Within HISS, monoclinic MgMnF4 (C2/c) (remark: doubtful) is found to have an orientationally averaged effective hole mass (harmonic average) of 4.093 m₀.